DFT results

A H interstitial defect adjacent to N on the O site in monoclinic zirconia (charge -1, spin 1/2, on the O site with 3 Zr at a mean 2.09 Å, about C1 symmetry, nucleus: Zr with 7 O at 2.03 to 2.28 Å, 3.35 Å from the atom with the most spin) was studied in r²SCAN on HSE06 geometries (remark: hardly checked against measurements for such a metal; this charge is never the stable one; the orbital term is left out, and may be large; the isotropic part lacks core polarization; in a test radical the isotropic part was over 25% off the all-electron value), where its anisotropic component (A∥ − A_iso)/2 of the ⁹¹Zr hyperfine tensor equals -1.56 MHz.
Within r²SCAN on HSE06 geometries, a H interstitial defect adjacent to a H interstitial defect in HfZrO4 (HZO) (Pc) (polar orthorhombic phase, Hf and Zr in alternate (001) planes, charge -1, spin 1/2, about C1 symmetry, nucleus: Zr with 7 O at 2.06 to 2.33 Å and 1 H at 2.22 Å, 3.71 Å from the atom with the most spin) (remark: hardly checked against measurements for such a metal; this charge is never the stable one; the orbital term is left out, and may be large; the isotropic part lacks core polarization; in a test radical the isotropic part was over 25% off the all-electron value) is found to have an anisotropic component (A∥ − A_iso)/2 of the ⁹¹Zr hyperfine tensor of -5.72 MHz.